Calculations on MoO2Cl2 adsorbed on a full inhibitor layer of ethanol (bound by EtOH → C2H5O* + ½ H2; 6.7 per nm²), less one molecule per cell, on bare tungsten(110) (1.48 nm² supercell) with transition-state theory on rev-vdW-DF2//r2SCAN+rVV10 (remark: not checked against measurements; it binds more strongly between the inhibitors; the adsorbed precursor is ionized, so this holds only at about one per cell; the reference layer relaxed to a lower form; with estimated vibrations) yield a Arrhenius activation energy of molecular desorption (400 °C) of 0.56 eV, a log10 of the rate constant of molecular desorption in s⁻¹ (250 °C) of 11.0, a log10 of the rate constant of molecular desorption in s⁻¹ (400 °C) of 12.2 and a log10 of the rate constant of molecular desorption in s⁻¹ (550 °C) of 13.0.
Calculations on the reaction O-H* + HfCp(OMe)3 → O-Hf(C5H5)(OMe)2* + MeOH (HfCp(OMe)3 = (cyclopentadienyl)trimethoxohafnium) at a full inhibitor layer of aniline (bound by aniline + OH* → C6H6N* + H2O; 4.2 per nm²) on amorphous HfO2 with 6.7 OH per nm² (1.19 nm² cell, gas at 10 Pa) with transition-state theory on r2SCAN+rVV10 (remark: not checked against measurements; a surface atom is drawn up, over an unknown barrier; an unconfirmed saddle; one patch of a glass that a learned potential made; with estimated vibrations) yield a log10 of the prefactor of the reaction from the adsorbed state in s⁻¹ (250 °C) of 7.3 and a log10 of the rate constant of the reaction from the adsorbed state in s⁻¹ (250 °C) of -14.1.
Calculations on the reaction Ru(acac)2(CO)2 → C12H13O6Ru* + H* (by C-H scission, with the H going to the surface's N; Ru(acac)2(CO)2 = bis(acetylacetonato)dicarbonylruthenium) at a full inhibitor layer of bis(dimethylamino)dimethylsilane (bound by SiMe2(NMe2)2 → SiC4H12N* + C2H6N*; 1.1 per nm²) on pristine (100) surface of TiN (1.78 nm² surface unit cell, gas-phase pressure of 10 Pa) with transition-state theory on r2SCAN+rVV10 (remark: not checked against measurements; with estimated vibrations) yield a log10 of the prefactor of the reaction from the adsorbed state in s⁻¹ (250 °C) of 13.1 and a log10 of the rate constant of the reaction from the adsorbed state in s⁻¹ (250 °C) of -0.2.
With transition-state theory on r2SCAN+rVV10, we obtain for the reaction [C4H9S]* + Ru(EtCp)(NC4H4) → EtCp* + [C4H9S]Ru(NC4H4) (Ru(EtCp)(NC4H4) = (ethylcyclopentadienyl)(pyrrolyl)ruthenium) at a full inhibitor layer of butanethiol (bound by BuSH → C4H9S* + ½ H2; 6.1 per nm²) on bare Cu(111) (1.48 nm² cell, gas at 10 Pa) (remark: not checked against measurements; a structure isn't fully relaxed; a surface atom is drawn up, over an unknown barrier; an inhibitor lifts off the surface, over an unknown barrier; from a constrained structure, not a true saddle; the final products' energy is unknown; with estimated vibrations) a log10 of the net rate per site in s⁻¹, ignoring competing reactions (150 °C) of -57.1, a log10 of the net rate per site in s⁻¹, ignoring competing reactions (250 °C) of -46.3 and a log10 of the net rate per site in s⁻¹, ignoring competing reactions (350 °C) of -38.9.
With transition-state theory on ωB97M-V//r2SCAN+rVV10, we obtain for the reaction Mo(CO)2(NO)* + H2 → Mo(CO)(NO)(H2)* + CO on β-Si3N4(0001) with 6.0 OH and 6.0 NH per nm², carrying the product of O-H* + Mo(MeCp)(CO)2(NO) → O-Mo(CO)2(NO)* + MeCpH (1.50 nm² surface unit cell, gas-phase pressure of 10 Pa) (remark: not checked against measurements; a higher saddle may lie on the way; the precursor's own reaction is doubtful; the saddle may be that of another motion; the slab has a lower form) a log10 of the net rate per site in s⁻¹, ignoring competing reactions (150 °C) of -5.2, a log10 of the net rate per site in s⁻¹, ignoring competing reactions (250 °C) of -3.4, a log10 of the net rate per site in s⁻¹, ignoring competing reactions (350 °C) of -2.2 and a log10 of the net rate per site in s⁻¹, ignoring competing reactions (450 °C) of -1.4.
Calculations on H2 adsorbed on a full inhibitor layer of (dimethylamino)dimethyl(octyl)silane (bound by SiMe2(nOct)(NMe2) + H* → SiC10H23* + C2H7N; 0.7 per nm²) on methylated amorphous SiO2 with 2.8 × 10¹⁴ Si-CH3/cm² and 1.4 × 10¹⁴ OH/cm² (SiOCH model) (1.45 nm² surface unit cell, gas-phase pressure of 10 Pa) with transition-state theory on optB88-vdW//r2SCAN+rVV10 (remark: r2SCAN+rVV10 missed its lab check on layers' densities and losses; one patch of a glass that a learned potential made; the slab may have a lower form) yield a log10 of the equilibrium fractional coverage by the intact molecule, ignoring reactions (250 °C) of -7.4.
Calculations on bis(acetylacetonato)dioxomolybdenum adsorbed on bare platinum(111) (1.67 nm² supercell) with rev-vdW-DF2//r2SCAN+rVV10 (remark: this method missed its lab check on desorption; its electronic state is in doubt) yield a molecular adsorption energy (negative if bound) of -1.75 eV.
With transition-state theory on optB88-vdW//r2SCAN+rVV10, we obtain for the reaction Ru(acac)2(CO)2 → Ru(acac)2(CO)* + CO* (Ru(acac)2(CO)2 = bis(acetylacetonato)dicarbonylruthenium) at a full inhibitor layer of bis(dimethylamino)dimethylsilane (bound by SiMe2(NMe2)2 → SiC6H17N2* + ½ H2; 1.9 per nm²) on bare Ru(0001) (1.57 nm² cell, gas at 10 Pa) (remark: not checked against measurements; from a constrained structure, not a true saddle; the inhibitors move aside, over an unknown barrier; the top may be a constrained point on the way into the layer; the top may be too high; with estimated vibrations) a log10 of the net rate per site in s⁻¹, ignoring competing reactions (150 °C) of -14.8, a log10 of the net rate per site in s⁻¹, ignoring competing reactions (250 °C) of -12.6 and a log10 of the net rate per site in s⁻¹, ignoring competing reactions (350 °C) of -12.5.
Calculations on the reaction Ru(acac)3 → C15H20O6Ru* + H* (by C-H scission, on the surface's metal atoms; Ru(acac)3 = tris(acetylacetonato)ruthenium) on bare cubic TaN(100), distorted (1.54 nm² cell, gas at 10 Pa) with transition-state theory on optB88-vdW//r2SCAN+rVV10 (remark: r2SCAN+rVV10 missed its lab check on sticking probabilities; crowded by its periodic images; its electronic state is in doubt; the adsorbed molecule has a nearly broken bond; the ideal slab's distortion is peculiar to this cell; with estimated vibrations) yield a log10 of the rate constant of the reaction from the adsorbed state in s⁻¹ (250 °C) of 6.5.
Calculations on the reaction Si-H* + Hf(MeCp)2Me(OMe) → Si-Hf(MeCp)2(OMe)* + CH4 (Hf(MeCp)2Me(OMe) = methoxo(methyl)bis(methylcyclopentadienyl)hafnium) on 4H-SiC(0001), with one H on each top Si atom (0.98 nm² cell) with HSE06-D3(BJ)//r2SCAN+rVV10 (remark: not checked against measurements; on the hexagonally stacked one of this polytype's two terraces) yield a reaction energy (from the separated reactants to the adsorbed products) of -0.28 eV, a reaction energy (from the separated reactants to the separated products) of -0.07 eV and a desorption energy of the gaseous product of 0.21 eV.
With transition-state theory on r2SCAN+rVV10, we obtain for the reaction O-H* + Ru(tmm)(CO)3 → O-Ru(CO)3(tmm·H)* (Ru(tmm)(CO)3 = tricarbonyl(trimethylenemethane)ruthenium) at a full inhibitor layer of aniline (bound by aniline + OH* → C6H6N* + H2O; 2.7 per nm²), less one molecule per cell, on amorphous MoO3 with an OH density of 4.1 nm⁻², as a model of native Mo oxide (1.46 nm² surface unit cell, gas-phase pressure of 10 Pa) (remark: not checked against measurements; a structure isn't fully relaxed; from a constrained structure, not a true saddle; one patch of a glass that a learned potential made; with estimated vibrations) a log10 of the reverse rate constant in s⁻¹ (250 °C) of 6.9.
Calculations on the reaction MoO2Cl2 → MoO2Cl* + Cl* at a full inhibitor layer of bis(dimethylamino)dimethylsilane (bound by SiMe2(NMe2)2 → SiC4H12N* + C2H6N*; 1.3 per nm²), less one molecule per cell, on clean (001) surface of C54-type TiSi2 (1.57 nm² supercell) with optB88-vdW//r2SCAN+rVV10 (remark: not checked against measurements; its electronic state is in doubt; other bonds change too; the slab has a lower form) yield a reaction energy (from the separated reactants to the adsorbed products) of -6.23 eV.
With transition-state theory on r2SCAN+rVV10, we obtain for the reaction Ge-H* + Ru(dmbd)(CO)3 → Ge-Ru(CO)3(dmbd·H)* (Ru(dmbd)(CO)3 = tricarbonyl(2,3-dimethylbutadiene)ruthenium) on H/Si0.5Ge0.5(100)-(2×1) (two H per dimer, one on each atom) (1.22 nm² surface unit cell, gas-phase pressure of 10 Pa) (remark: this method missed its lab check on sticking probabilities; one random arrangement of the alloy; the product can fall back, so it assumes a further step that takes 1 s; the saddle may be that of another motion) a log10 of the net rate per site in s⁻¹, ignoring competing reactions (150 °C) of -11.9, a log10 of the net rate per site in s⁻¹, ignoring competing reactions (250 °C) of -10.7, a log10 of the net rate per site in s⁻¹, ignoring competing reactions (350 °C) of -11.1 and a log10 of the net rate per site in s⁻¹, ignoring competing reactions (450 °C) of -11.4.
Calculations on the reaction MoCl5 → MoCl4* + Cl* at a full inhibitor layer of butyltrihydroxysilane (bound by Si(nBu)(OH)3 → SiC4H11O3* + ½ H2; 5.2 per nm²) on bare molybdenum(110) (1.54 nm² supercell) with r2SCAN+rVV10 (remark: not checked against measurements; includes a rearrangement of the surface; other bonds change too; the inhibitors move aside, over an unknown barrier; the reference layer relaxed to a lower form) yield a reaction energy (from the separated reactants to the adsorbed products) of 0.01 eV.
Calculations on the reaction Ru(dmpd)* + H2 → RuH* + Hdmpd on AlN(0001), with NH2 on three in four of the top Al atoms and NH3 on the rest, carrying the product of N-H* + Ru(dmpd)2 → N-Ru(dmpd)* + Hdmpd (1.00 nm² supercell) with optB88-vdW//r2SCAN+rVV10 (remark: not checked against measurements; a structure isn't fully relaxed; the polar slab has an unscreened field; the precursor's own reaction is doubtful; the reference surface relaxed to a lower form) yield a reaction energy (from the separated reactants to the separated products) of 3.14 eV and a desorption energy of the gaseous product of 2.65 eV.
Calculations on the reaction Ru(cymene)(chd·H)* + H2 → RuH(cymene)* + chd·H2 on Si(100)-(2×1), with one H on each dimer atom, carrying the product of Si-H* + Ru(cymene)(chd) → Si-Ru(cymene)(chd·H)* (1.18 nm² cell) with optB88-vdW//r2SCAN+rVV10 (remark: not checked against measurements; the precursor's own reaction is doubtful) yield a reaction energy (from the separated reactants to the separated products) of -0.20 eV.